Simulation summary

[RPBE-D3//r2SCAN+rVV10] SiHMe(OEt)2 adsorbed on α-cristobalite SiO2(101) with 4.9 single silanols per nm², coverage 0.61 per nm², intact (remark: the same calculation in r2SCAN+rVV10 missed its lab check): electronic adsorption energy ΔE_ads, exothermic negative = -0.98 eV
[CCSD(T)//ωB97X-D3(BJ)] the gas-phase ion-pair formation e⁻ + CH2FBr → CH2Br⁺ + F⁻ + e⁻ (remark: not checked against measurements): thermochemical onset at 0 K = 9.86 eV
[DD-r2SCAN] beta-trisilicon tetranitride, interstitial N, overall spin moment 1 μB when the defect charge is 0, 0 μB when it is -1, metastable arrangement when it is 0: trap level E_t − E_v (−1/0) = 2.45 eV, trap depth E_c − E_t (−1/0) = 4.50 eV
[HSE06 ΔSCF on r2SCAN geometries] a-In–Ga–Zn–O with cation ratio In:Ga:Zn = 4:2:3, In atom (neighbours O at 2.06, 2.06, 2.12, 2.19 and 2.22 Å; nearest metal Zn at 3.00 Å; 2.7 Å from the defect) at interstitial H (charge +1; as a hydroxyl; nearest metals In at 2.6 Å, In at 2.7 Å, Zn at 2.9 Å, In at 3.2 Å and In at 3.3 Å) (remark: not checked against measurements; a learned potential made the glass; without the cell's charged background, about 0.2 eV higher per unit of positive charge): In 3d core-level shift (CLS) from the mean In binding energy in the pristine film = 0.42 eV
[HSE06] substitutional NH2 on the Se site in a freestanding 2H-MoSe2 monolayer (remark: a lower bound, as the guest's own compounds aren't counted; not checked against measurements): E_f (q = 0), Mo-rich, μ_N from N2 gas and μ_H from H2 gas = 0.18 eV, E_f (q = 0), Se-rich, μ_N from N2 gas and μ_H from H2 gas = 1.34 eV
[LAK on r2SCAN geometries] low-density a-InGaZnO4 (ρ = 5.24 g/cm³), Zn atom (bonded to 4 O at 1.93 to 2.03 Å), melt-quench model no. 8, without defects (remark: such values missed their lab check; a learned potential made the glass): nuclear quadrupole coupling constant C_Q of ⁶⁷Zn = 16.4 MHz
[r2SCAN-D4/SMD//B3LYP-D4] aqueous cleavage of the Si-H bond of Si(SiH3)3-H (a cluster model of silicon) by OH⁻ with N(CH3)4⁺, 3 additional explicit water molecules, 1 M preassociated etchant, associative pathway (remark: this method missed its lab check; the change with temperature is unreliable): lg(k/s⁻¹) per bond from Eyring theory at 80 °C and c(preassociated etchant) = 1 mol/L = 1.0
[ωB97M-V//ωB97X-D3(BJ)] gas-phase EI fragmentation pathway CHCl2I + e⁻ → CCl2I + H⁺ + 2e⁻: thermochemical onset at 0 K = 17.36 eV
[r2SCAN+rVV10] Ru(0001)-(2×2) with 0.25 ML of O in hcp sites, C atom (bonded to 2 H, N and C; C-N 1.46 Å, C-C 1.51 Å; one of 2 alike) of intact adsorbed NEt3, surface coverage 0.99 nm⁻²: minimum C–H bond length = 1.09 angstrom, maximum C–H bond length = 1.11 angstrom, height relative to the topmost heavy atom of the surface before adsorption = 2.6 angstrom
[PBE0-D3(BJ)//ωB97X-D3(BJ)] gas-phase dissociation GeH2Me2 → GeH2Me + CH3 (remark: not checked against measurements): bond dissociation energy (BDE) at 0 K = 3.28 eV
[HSE06-D3(BJ)//r2SCAN+rVV10] a-AlOF, reaction Al(CH3)* + F* + CH4(g) → Al(CH3)2* + HF(g) at a top Al atom (originally bonded to 4 F and 2 O), rebuilt surface structure, A_cell = 1.39 nm² (remark: not checked against measurements; a state may be metastable; one site of one small amorphous model): ligand-uptake reaction energy = 2.76 eV
[rev-vdW-DF2] the reaction CH2C* + O* → CHC* + OH* on Ir(111) (remark: not checked against measurements): energy of reaction with all species adsorbed separately = 0.92 eV
[r²SCAN] monoclinic hafnium dioxide, pair made of Si on the Hf site and Sr on the Hf site, charge -2, C1 symmetry, atom: the defect's Si, with 4 O as neighbours: ω_E (stiffest axis, all other atoms clamped) = 637 cm^-1, second-highest vibrational wavenumber from the single-atom partial Hessian (all other atoms frozen) = 611 cm^-1, ν̃_E (softest axis, all other atoms fixed) = 557 cm^-1
[LAK with a full core hole on r2SCAN geometries] amorphous In-Ga-Zn oxide (In:Ga:Zn = 1:2:1), O atom (neighbours Ga at 1.82 Å (which has 4 O), Ga at 1.89 Å (5 O), In at 2.09 Å (5 O); 2.66 Å from the defect) at an O vacancy (charge 0; the missing O was bonded to 1 In, 2 Ga and 1 Zn; nearest metals Ga at 1.6 Å, In at 1.7 Å, Ga at 2.5 Å, Zn at 2.6 Å and In at 3.8 Å), 1 eV broadening, energy scale calibrated to ZnO's measured peak (remark: such values missed their lab check; a learned potential made the glass): oxygen K-edge XAS onset (0.25 Mb cross-section threshold) = 532.26 eV, normalized first moment of the O K-edge XAS spectrum over 528–548 eV = 538.82 eV, O K-edge NEXAFS peak position (1st of 3) = 534.2 eV, O K-edge NEXAFS peak energy (2nd peak out of 3) = 537.7 eV, hν at O K-edge XAS peak 3 of 3 = 540.2 eV
[HSE06] monoclinic ZrO2 (P21/c), Mo on Zr's site, net spin 2 μB at charge 0 and 3 μB at charge -1 (remark: the host also self-traps holes; such barriers missed their lab check, and real ones can be far lower): Marcus barrier height for hole trapping at the defect with charge -1 = 1.24 eV
[HSE06 + Boltzmann transport with a constant relaxation time] K2Au3 (Immm), r2SCAN structure, axes a < b < c (remark: the same calculation in r2SCAN missed its lab check on Hall coefficients for a constant mean free path; a component's sign depends on the scattering that is assumed; so anisotropic that a polycrystal's value can lie far from the mean): ordinary R_H at 295 K (H ∥ a, low-field limit, negative if electron-like) = -3.51 ×10⁻¹⁰ m³/C, ordinary low-field Hall coefficient R_H for B ∥ b at 295 K (negative for electrons) = -4.24 ×10⁻¹⁰ m³/C, low-field ordinary Hall coefficient R_H at 295 K for B ∥ c = 0.308 ×10⁻¹⁰ m³/C, orientationally averaged weak-field ordinary Hall coefficient at 295 K = -2.48 ×10⁻¹⁰ m³/C
[r2SCAN+rVV10] short-circuited W(110)/Hf0.5Zr0.5O2(001)/W(110) capacitor with a polar Pca2_1 film, 8 cation planes thick, ordered alloy, bcc W strained to fit the film, abrupt single-domain model, polarization counted from cubic fluorite, polarized from bottom to top, with one O moved from the film's outermost layer into the electrode at the bottom interface, one per 79 Å², neutral cell, planes counted from the interface that the polarization points away from (remark: not checked against measurements; the moved atom left the layer that it was put in): band shift due to the defect at cation plane 1, relative to E_F = 0.10 eV, band shift due to the defect at cation plane 2, relative to E_F = 0.03 eV, band shift due to the defect at cation plane 3, relative to E_F = 0.05 eV, band shift due to the defect at cation plane 4, relative to E_F = 0.05 eV, band shift due to the defect at cation plane 5, relative to E_F = 0.04 eV, band shift due to the defect at cation plane 6, relative to E_F = 0.03 eV
[r2SCAN+rVV10//rev-vdW-DF2] H2O* + I* → HI* + OH* on the Si-terminated PtSi(011) surface (b < a < c) (remark: not checked against measurements): energy of reaction with all species adsorbed separately = 0.49 eV
[RPBE] Mg substituting for Ni at the Σ5 (310)[001] symmetric tilt grain boundary in NiAl with the CsCl structure, solute coverage of one atom per 0.78 nm² (remark: not checked against measurements): E_seg at the most stable segregation site, relative to a substitutional site in bulk NiAl (negative if bound) = -1.07 eV
[r2SCAN+rVV10] Si2N2O (amorphous), reaction Si-O + HCl → Si-Cl + H-O of one molecule with one Si-O bond, single site chosen for a low-energy transition state: bond length 1.63 Å, Si under attack with 3 O and 1 N neighbors, departing O with 2 Si neighbors and a bond angle of 122° (remark: this method missed its lab check on reaction energies; a learned potential made the glass; the attacked bond doesn't fully break): reaction energy relative to the gas-phase molecule and the pristine glass (negative = exothermic) = 0.00 eV
[transition-state theory on rev-vdW-DF2//r2SCAN+rVV10] amorphous TiO2 with 4.1×10¹⁴ OH/cm², reaction O-H* + TiCl4 → O-TiCl3* + HCl, 1.46 nm² supercell, gas pressure 10 Pa (remark: this method missed its lab check on sticking probabilities; a higher saddle may lie on the way; one patch of a glass that a learned potential made; the adsorbed molecule has a nearly broken bond): Arrhenius parameter E_a for the rate constant from the adsorbed state at 250 °C = 0.29 eV, common logarithm of the forward reaction rate coefficient (per second, from the adsorbed state) at 250 °C = 10.3
[r2SCAN on r2SCAN+rVV10 geometries] hydroxylated α-Al2O3(0001), with 15.3 bridging OH per nm², C atom (in C3H7AlO; bonded to H, O and 2 C) of the adsorbed product of the step O-H* + O-AlMe(OiPr)* → (O)2Al(OiPr)* + CH4 (earlier: AlMe2(OiPr) monomer binds at O-H and loses Me as CH4), coverage 0.73 per nm² (remark: the product may have lower forms): initial-state Bader charge of C (no core hole) = 0.63 e, Bader charge of C with the core hole (hole charge included) = -0.51 e, Bader electrons gained by the adsorbate upon core-hole creation (overestimates the charge transfer) = 0.08
[PBEsol ΔSCF on HSE06 geometries] SiO2/Si0.75Ge0.25(001) stack with the Si0.75Ge0.25 coherently strained to silicon, Si atom (bonded to 1 O at 1.66 Å, 1 Ge at 2.32 Å and 2 Si at 2.33 to 2.60 Å; 1.4 Å from the defect's centre; 0.9 Å into the Si0.75Ge0.25 from the interface) at an O vacancy (charge 0; 0.3 Å into the Si0.75Ge0.25 from the interface) in a stack (remark: atoms' shifts narrowly missed their lab check; one small model of the interface; the alloy is an ordered stand-in; the frozen core made Si's shifts 12% too large in test molecules): Si 2p CLS vs. the same atom with the defect absent = -0.53 eV, initial-state contribution to the Si 2p core-level shift relative to the same atom without the defect = -0.04 eV, Si 2p chemical shift due to final-state effects, relative to the same atom in the defect-free system = -0.49 eV
[r²SCAN] w-GaN:Er with Er at 41.7% of cation sites, 0 GPa, Ga28Er20N48 quasirandom supercell, single configuration (remark: not checked against measurements): open-circuit LA velocity along c, v_L^D = 5.39 km/s
[scalar-relativistic r2SCAN] Mn–La pair (neutral atoms, isolated), lowest-energy spin-unrestricted solution found: spin-squared expectation value ⟨S²⟩ at 1.3 Å = 0.00, spin-squared expectation value ⟨S²⟩ at 1.4 Å = 0.00, spin-squared expectation value ⟨S²⟩ at 1.5 Å = 0.00, spin-squared expectation value ⟨S²⟩ at 1.6 Å = 2.01, spin-squared expectation value ⟨S²⟩ at 1.8 Å = 2.06, spin-squared expectation value ⟨S²⟩ at 2 Å = 2.68
[transition-state theory on rev-vdW-DF2//r2SCAN+rVV10] Cu2O(100) surface bearing 5.6 bridging OH groups per nm², representing the native oxide of copper, reaction O-H* + MoOF4 → O-MoOF3* + HF, 1.43 nm² supercell, gas pressure 10 Pa (remark: this method missed its lab check on sticking probabilities; a lower path may exist; an electron probably moves on adsorption): log10(net TOF / s⁻¹) at 150 °C, without competing reactions = 4.1, log10(net TOF / s⁻¹) at 250 °C, without competing reactions = 4.1, log10(net TOF / s⁻¹) at 350 °C, without competing reactions = 3.8, log10(net TOF / s⁻¹) at 450 °C, without competing reactions = 3.4
[PBEsol + Boltzmann transport with a constant mean free path] Pd3Be (Cmcm), r2SCAN structure, axes a < c < b (remark: not checked against measurements): three-axis-averaged transverse orbital Δρ/ρ(0) at Bℓ = 100 T nm (ℓ the mean free path) = 1.5 %, three-axis-averaged transverse orbital Δρ/ρ(0) at Bℓ = 1000 T nm (ℓ the mean free path) = 35 %, longitudinal orbital magnetoresistance Δρ/ρ at Bℓ = 100 T nm, averaged over three axes = 0.77 %, longitudinal orbital magnetoresistance Δρ/ρ at Bℓ = 1000 T nm, averaged over three axes = 16 %
[transition-state theory on optB88-vdW//r2SCAN+rVV10] clean tungsten (110) surface, reaction MoOCl4 → MoOCl3* + Cl* at a full inhibitor layer of butylphosphonic acid (bound by BuPO3H2 → PC4H10O3* + ½ H2; 5.4 per nm²), less one molecule per cell,, 1.48 nm² supercell, gas pressure 10 Pa (remark: not checked against measurements; a product has no bond to the surface, and might desorb; each molecule is taken to wait as the bound ion; the adsorbed precursor is ionized, so this holds only at about one per cell; the inhibitors move aside, over an unknown barrier; the product can fall back, so it assumes a further step that takes 1 s; the reference layer relaxed to a lower form; with estimated vibrations): log10(net TOF / s⁻¹) at 250 °C, without competing reactions = -2.6, log10(net TOF / s⁻¹) at 400 °C, without competing reactions = -2.3, log10(net TOF / s⁻¹) at 550 °C, without competing reactions = -2.1
[HSE06] N on O's site in amorphous In2O3, at an O site originally bonded to In at 2.04 Å, In at 2.05 Å, In at 2.10 Å (remark: a learned potential made the glass; not checked against measurements, and a related check on crystals missed; a single hole may be bound too weakly; one site in one model; may include the glass's own relaxation): trap depth E_c − E_t (0/+1) = -0.21 eV, trap depth E_c − E_t (−1/0) = 0.38 eV, trap level E_t − E_v (0/+1) = 2.34 eV, trap level E_t − E_v (−1/0) = 1.76 eV
[RPBE//rev-vdW-DF2] HCOOH adsorbed on Rh(111) precovered with 4.0 C per nm², 1.01 nm² cell (remark: the same calculation in rev-vdW-DF2 missed its lab check on clean surfaces): adsorbate binding energy (negative = attractive) = -0.08 eV
[r2SCAN+rVV10] tetragonal (P42/nmc) HfO2 with uncompensated O vacancies on 3.12% of the O sites, Hf32O62 supercell in its lowest-energy orientation, clamped to the -2% biaxially strained (001) plane of the polar phase: crystal volume per cation-sublattice site = 32.66 Å³, (σ_xx + σ_yy)/2 with z along the plane normal, tensile positive = -2.3 GPa
[r2SCAN on HSE06 geometries] elemental silicon, pair made of C at a substitutional site and a H interstitial defect, charge 0, spin 1/2, about C3v symmetry, nucleus: Si with 1 H at 2.14 Å and 3 Si at 2.31 Å, with the most spin (remark: the isotropic part lacks core polarization): isotropic ²⁹Si hyperfine parameter A_iso = -150 MHz, anisotropic part b of the silicon-29 hyperfine interaction (where A∥ = a + 2b) = -60.9 MHz